Computed values

compound; system; method; remark; result
pristine W(110); "reaction hexyne → C6H9* + H* (by C-H scission; hexyne = 3-hexyne), simulation cell cross-section 1.13 nm²"; RPBE//r²SCAN+rVV10; r2SCAN+rVV10 missed its lab check on barriers; "activation barrier (from the adsorbed state) 0.54 eV; transition-state energy (relative to the separated reactants) -2.43 eV"
otherwise hydrogen-terminated diamond(111); "reaction C2H4(g) → C2H4* (addition to dangling bonds; one C atom bonds to each site) at two neighbouring top atoms (bare C and bare C), periodic surface cell, 0.88 nm²"; r²SCAN+rVV10; "this method missed its lab check on barriers; a spin crossing wasn't calculated; no saddle was found"; activation barrier (from the start of the path) 0.00 eV
5-coordinated surface site of GaF₃ (011̄2); ligand transfer F* + AlCl(CH3)2 → Cl* + AlF(CH3)2, which hands Cl to a top Ga atom (originally bonded to 5 F), 2.01 nm^2 surface supercell; r²SCAN+rVV10; "this method missed its lab check on barriers; no saddle was found; the ligand ends on another atom"; activation barrier (from the adsorbed state) 1.90 eV
W native oxide, modeled as a-WO₃ with 4.1 OH/nm²; "reaction BuSH → SBu* + H* (by S-H scission; BuSH = butanethiol), simulation cell cross-section 1.46 nm²"; ωB97M-V//r²SCAN+rVV10; "r2SCAN+rVV10 missed its lab check on barriers; one patch of a glass that a learned potential made"; "activation barrier (from the adsorbed state) 1.37 eV; transition-state energy (relative to the separated reactants) 0.52 eV"
amorphous SiO₂ with 4.1 OH per 100 Å² of surface; "reaction Hthd → thd* + H* (by O-H scission, opening one of the surface's Si-O bonds; Hthd = 2,2,6,6-tetramethyl-3,5-heptanedione (enol)), simulation cell cross-section 1.45 nm²"; HSE06-D3(BJ)//r²SCAN+rVV10; "r2SCAN+rVV10 missed its lab check on barriers; one patch of a glass that a learned potential made; the slab has a lower form"; "activation barrier (from the adsorbed state) 1.46 eV; transition-state energy (relative to the separated reactants) 0.12 eV"
Si(110) with H termination away from the reaction site; "reaction Ge2H6(g) → GeH3* + GeH3* (dissociative adsorption; GeH3 goes to the Si atom and GeH3 to the Ge atom) at two bonded surface atoms (bare Si and bare Ge), periodic surface cell, 1.25 nm²"; HSE06-D3(BJ)//r²SCAN+rVV10 with a ωB97M-V cluster correction; r2SCAN+rVV10 missed its lab check on barriers; "activation barrier (from the adsorbed state) 0.74 eV; transition-state energy (relative to the separated reactants) 0.15 eV; overall barrier (largest rise from any state to a later one) 0.74 eV"
mono-H-terminated Si(100)-(2×1) (one H bonded to each dimer atom); "etch step (*Si)2SiCl2 + HCl(g) → (*Si)SiCl3 + *SiH (HCl breaking the Si-Si back bond; once the site has reacted with 1 HCl), 1.18 nm^2 surface supercell"; RPBE//r²SCAN+rVV10; "r2SCAN+rVV10 missed its lab check on barriers; a higher saddle may lie on the way; a lower path may exist; other bonds change too"; "activation barrier (from the adsorbed state) 2.21 eV; transition-state energy (relative to the separated reactants) 2.21 eV; reverse barrier (from an intermediate) 1.50 eV"
pristine Pt(111); "reaction MoCl5 → MoCl4* + Cl* at a full inhibitor layer of 3-hexyne (bound by hexyne → C6H9* + ½ H2; 3.0 per nm²), simulation cell cross-section 1.67 nm²"; rev-vdW-DF2//r²SCAN+rVV10; "not checked against measurements; a surface atom is drawn up, over an unknown barrier; an unconfirmed saddle; the adsorbed precursor is ionized, so this holds only at about one per cell"; activation barrier (from the adsorbed state) 2.31 eV
bare NiSi(010) surface, indexed in Pnma with b as the shortest axis; etch step Cl2(g) → Cl (on 1 Si) + Cl (on 2 Ni) (Cl2 breaking its Cl-Cl bond), 1.13 nm^2 surface supercell; r²SCAN+rVV10; "not checked against measurements; no saddle was found; the surface is metastable, as it has a lower form"; activation barrier (from the start of the path) 0.00 eV
amorphous HfO₂ with 6.7 OH per 100 Å² of surface; "reaction Hacac → acac* + H* (by O-H scission; Hacac = acetylacetone (enol)), simulation cell cross-section 1.19 nm²"; r²SCAN+rVV10; "this method missed its lab check on barriers; one patch of a glass that a learned potential made"; "activation barrier (from the adsorbed state) 0.25 eV; transition-state energy (relative to the separated reactants) -1.16 eV"
amorphous Al2O3 with 7.2 OH per nm²; reaction O-H* + HBpin → O-B(pin)* + H2 (HBpin = pinacolborane), 1.11 nm² cell; HSE06-D3(BJ)//r²SCAN+rVV10; "r2SCAN+rVV10 missed its lab check on barriers; a higher saddle may lie on the way; includes a surface proton's move; one patch of a glass that a learned potential made; other bonds change too; the slab has a lower form"; activation barrier (from the adsorbed state) 0.88 eV
amorphous Si₂₈B₂₄N₅₄C₈H₁₀ cell representing SiBCN with 8 at.% H; reaction Si-C + HF → Si-F + H-C of one molecule with one Si-C bond, for one 1.82 Å bond between the attacked Si (bound to 3 N, 1 C) and the leaving C (bound to 1 B, 2 Si, at 106° and 133° to the bond), selected for a low-energy transition state; r²SCAN on r²SCAN+rVV10 geometries; "barely checked against measurements; the glass is a bond-switching model; other bonds change too; this glass's gap and easiest reactions may be those of defects; probably about 0.2 eV too low, to judge by coupled cluster on molecules; the attacked bond doesn't fully break"; activation barrier (from the molecule's lowest state beside the bond) 0.19 eV
(0001) surface of ruthenium carrying 1.0 O per nm² on the terrace; etch step *Ru + *O → RuO(g) (the Ru is an adatom, and takes O from the terrace), 1.01 nm^2 surface supercell; rev-vdW-DF2//r²SCAN+rVV10; "not checked against measurements; its electronic state is in doubt"; "activation barrier 0.31 eV; reverse barrier (from the adsorbed products) 0.13 eV"
bare TiN(100) slab; "reaction C6H6N* + H2 → aniline + H* at a full inhibitor layer of aniline (bound by aniline → C6H6N* + ½ H2; 4.5 per nm²), simulation cell cross-section 1.78 nm²"; r²SCAN+rVV10; this method missed its lab check on layers' densities and losses; "activation barrier (from the adsorbed state) 0.49 eV; transition-state energy (relative to the separated reactants) 0.24 eV; reaction energy (from the separated reactants to the adsorbed products) -0.02 eV; reaction energy (from the separated reactants to the separated products) 1.66 eV; desorption energy of the gaseous product 1.68 eV"
bare Ge(100)-p(2×2), buckled-dimer reconstruction; reaction MoO2Cl2 → MoO2Cl* + Cl* (dissociative adsorption), periodic surface cell, 1.28 nm²; RPBE//r²SCAN+rVV10; r2SCAN+rVV10 missed its lab check on barriers; "activation barrier (from the adsorbed state) 0.36 eV; transition-state energy (relative to the separated reactants) 0.05 eV; reverse barrier 0.75 eV"
4H-SiC(0001) that is otherwise covered with H; reaction CH3Cl(g) → CH3* + Cl* (dissociative adsorption) at two neighbouring top atoms (bare Si and bare Si), periodic surface cell, 0.98 nm²; rev-vdW-DF2//r²SCAN+rVV10; "r2SCAN+rVV10 missed its lab check on barriers; a spin crossing wasn't calculated"; "activation barrier (from the adsorbed state) 0.19 eV; reverse barrier 4.43 eV; overall barrier (largest rise from any state to a later one) 0.19 eV"